First-principles data

[PET-OMAD-S (machine-learned potential)] ordered Si₂.₅Ge₀.₅C₂ (space group No. 160) (remark: doubtful: it includes the strain energy of another functional's geometry): heat of formation = -0.03 eV atom⁻¹
[DFT (PBE)] Al8 In2 P5 Sb5 (space group No. 8): heat of formation = -0.28 eV atom⁻¹
[MACE-MPA-0 (machine-learned potential)] Al3 As1 Ga2 P4 (space group No. 160): heat of formation = -0.53 eV atom⁻¹
[PET-MAD-S 1.6+D3(BJ) (machine-learned potential)] S4 Se2 Sn3 (space group No. 164), P3̄m1-type order, 33% pairs of dissimilar atoms: heat of formation = -0.53 eV atom⁻¹
[MACE-MPA-0 (machine-learned potential)] Ge3 Hf1 (space group No. 139): heat of formation = -0.19 eV atom⁻¹
[DFT (PBE)] Pt3NiTi2Si2 (space group Pm): heat of formation = -0.71 eV atom⁻¹
[DFT (r2SCAN)] Ta2Nb2CN3 (space group P-6m2) (remark: doubtful: it includes the strain energy of another functional's geometry): heat of formation = -0.97 eV atom⁻¹
[DFT (PBE)] Al1 Bi1 Ga1 Sb1 (space group No. 156): heat of formation = -0.04 eV atom⁻¹
[r²SCAN+rVV10] Mg1 O2 Sn1 (space group No. 31) (remark: doubtful: it includes the strain energy of another functional's geometry): heat of formation = -1.89 eV atom⁻¹
[DFT (PBE)] stannite-type copper manganese tin sulfide: heat of formation = -0.46 eV atom⁻¹
[DFT (PBE)] Al1 C2 Mg1 Zr4 (space group No. 187): heat of formation = -0.61 eV atom⁻¹
[DFT (PBE)] AlB2-type TiB2 (space group P6/mmm): heat of formation = -1.07 eV atom⁻¹ [expt.: formation enthalpy = -1.13 eV/atom (298 K, calorimetry)]
[DFT (PBEsol)] Cu3O2Se (space group P-6m2): heat of formation = -0.17 eV atom⁻¹
[DFT (r2SCAN)] ferruccite (sodium tetrafluoroborate): heat of formation = -3.18 eV atom⁻¹ [expt.: formation enthalpy = -1843.5 kJ/mol (298 K)]
[DFT (PBEsol)] ordered Si₀.₅Sn₀.₅ (space group No. 194): heat of formation = 0.32 eV atom⁻¹
[DFT-LDA] Ge1 In1 Sb1 Se4 (space group No. 119) (remark: doubtful: it includes the strain energy of another functional's geometry): heat of formation = -0.21 eV atom⁻¹